Simulation summary

[DFT-r2SCAN] Ag2PdCoF6 [#2]: incompressibility = 62 GPa
[DFT-HSE06] SrMoF6 [#225], (001)-oriented surface, 13.0 Å film (remark: doubtful): electron affinity (EA) = 5.35 eV
[MS-PBEl] KAg3ZrSe3S [#160]: CBM effective mass = 0.29 m0
[DFT-PBEsol] Zr2AgAl [#139], (100)-oriented surface, 4.3 Å film: γ_surf = 1.72 J/m2